{"compound": "a shorted capacitor of tetragonal (P4mm) KNbO3 (001) between Co-ended CoAl(001) electrodes", "system": "16 cation planes thick, ending in NbO2 below and KO above, CsCl-type CoAl strained to fit the film, abrupt single-domain model, polarized toward the top interface, reached by spontaneous reversal from the opposite polarity, at the interface that the polarization points away from", "method": "r²SCAN+rVV10", "remark": "not checked against measurements", "number of contacts per unit area between film O and electrode Co atoms [per nm²]": 12.7, "closest O(film)···Co(electrode) contact [Å]": 1.89, "avg. contact length, film O to electrode Co [Å]": 1.89, "number of contacts per unit area between film Nb and electrode Co atoms [per nm²]": 25.4, "closest Nb(film)···Co(electrode) contact [Å]": 2.78, "avg. contact length, film Nb to electrode Co [Å]": 2.78}